According to SevenNet-l3i5+D3(BJ) (machine-learned potential), INaO₆Sr₂ (space group R-3) (remark: doubtful: the cell is unstable against strain in DFT) has a bulk modulus B0 of 79 GPa.
According to OFR2, MgMnNi4Au2N2 (space group I4/mmm) (remark: not the ground state) has a heat of formation of -0.30 eV/atom.
At the optB86b-vdW level, NiPtSi (space group P4/nmm) shows a heat of formation of -0.64 eV/atom.
According to hybrid DFT (HSE06), MgBePH (space group P3m1) has a V/N of 12.0 Å³/atom.
At the DFT (PBEsol) level, L12 Pd₃Pt (space group Pm-3m) shows a density of electronic states g(E) within roughly 0.2 eV on either side of the Fermi level of 1.919 states/eV per atom, an average Fermi velocity of 2.824 10⁵ m/s, a ħω_p (directional average) of 7.213 eV and a ρ × λ (directional average) of 4.250 10⁻¹⁶ Ω m².
According to WC, ordered Ga₀.₂₅Al₀.₇₅As₀.₇₅Sb₀.₂₅ (space group P3m1) (remark: doubtful: the gap is so narrow that the bands may be crossed or inverted) has a calculated smallest direct gap of 0.111 eV.
At the DFT (LDA) level, Al₃Co₅ (space group Im-3m) (remark: doubtful) shows a V/N of 10.7 Å³/atom.
According to evGW0@PBEsol, α-beryllium oxide has a calculated smallest direct gap of 10.71 eV. In the lab, it shows a band gap of 10.4 eV.
According to SevenNet-l3i5+D3(BJ) (machine-learned potential), ordered In₀.₈Al₀.₂As₀.₆Sb₀.₄ (space group Cm) has a bulk modulus B0 of 52 GPa.
According to hybrid DFT (HSE06), alarsite (aluminum arsenate) (-0.75% (0001) biaxial strain) has a lowest q = 0 optical phonon frequency ν_opt (minus sign if imaginary) of 46.48 1/cm.
According to PET-OMAD-S+D3(BJ) (machine-learned potential), Al₂Mg₂SeTe₄ (space group P-3m1) has a lowest q = 0 optical phonon frequency ν_opt (minus sign if imaginary) of 30.41 1/cm.
According to hybrid DFT (HSE06), Al₄BNP₄ (space group R3m) has a V/N of 16.5 Å³/atom.
At the PET-OMAD-S (machine-learned potential) level, Mg₂Pb₃ (space group R-3m) (+3.6% shear deformation between [0001] and [11-20]) (remark: without LO-TO splitting) shows a highest-frequency Γ mode without LO–TO splitting of 195 1/cm.
According to DFT (PBEsol), C₃Ca₂Sc (space group Immm) has a V/N of 16.2 Å³/atom.
At the DFT (r2SCAN) level, L12 Rh₃Ta (space group Pm-3m) shows a lowest q = 0 optical phonon frequency ν_opt (minus sign if imaginary) of 125.5 1/cm.
At the BEEF-vdW level, černýite (copper cadmium tin sulfide) (remark: without LO-TO splitting) shows a highest-frequency Γ mode without LO–TO splitting of 318 1/cm.
At the PBEsol+DMFT level, PtPd2Mg (space group P4/mmm) shows a largest persistent d-electron local moment in the paramagnet of 0.044 μ_B, a maximum instantaneous local moment of a d shell of 0.615 μ_B and a ratio of the quasiparticle effective mass to the band mass of 1.038.
According to HSE12s, Si₂WZr (space group P2₁/m) (in the unit cell of WTiSi₂) has a density of electronic states g(E) within roughly 0.2 eV on either side of the Fermi level of 0.216 states/eV per atom.
According to DFT (r2SCAN), lithium aluminum selenide (LiAlSe₂) (space group R-3m) has an average electron effective mass of 0.42 mₑ.
At the hybrid DFT (HSE06) level, As₃Ni₄Zn (space group P-6m2) shows a density of electronic states g(E) within roughly 0.2 eV on either side of the Fermi level of 0.455 states/eV per atom.
At the hybrid DFT (HSE06) level, NiP₂Si (space group C2) shows a density of electronic states g(E) within roughly 0.4 eV on either side of the Fermi level of 0.256 states/eV per atom.
At the DFT (PBEsol) level, Sr3In4 (space group Immm) (remark: doubtful: it relaxed to a cell whose proportions differ from the given one's by over 8%) shows a bulk modulus B0 of 31 GPa.
According to DFT (LDA), fluorite-type In₂Pt (remark: without LO-TO splitting) has a highest-frequency Γ mode without LO–TO splitting of 150 1/cm.
At the DFT (r2SCAN) level, ordered Hg₀.₅Cd₀.₅Se (space group R3m) shows a D_calc of 6.696 g/cm3, an average nearest-neighbour interatomic distance of 2.664 Å, an a-axis lattice constant of 4.357 Å, a length of lattice vector c of 42.62 Å and a mean distance between the cadmium site and the 4 closest atoms of 2.660 Å.